compound & system & theory & remark & O 1s binding energy shift with respect to the average in defect-free amorphous Al$_2$O$_3$ at 3–5.5 Å from the metal [eV] & initial-state component of the O 1s CLS vs. the mean line in defect-free a-Al$_2$O$_3$ at 3–5.5 Å from the metal [eV] & final-state relaxation contribution to the O 1s BE shift relative to the average for atoms 3 to 5.5 Å from the metal in pristine amorphous Al$_2$O$_3$ [eV] \\
\hline
TiN(001)/a-Al$_2$O$_3$/TiN(001) stack with 5.2 extra O atoms per nm² & O atom (bonded to 1 Si at 1.71 Å and 2 Al at 2.00 Å; bonded to the added Si; 3.8 Å into the amorphous Al2O3 from the electrode's outer plane) at Si on Al's site (2.2 Å into the amorphous Al2O3 from the electrode's outer plane) in a stack & PBEsol ΔSCF on r²SCAN geometries & atoms' shifts narrowly missed their lab check; one small model of the interface; the stack has a lower, rebuilt form; the shift's zero is unsure by a few tenths of an eV & -0.07 & 0.22 & -0.29 \\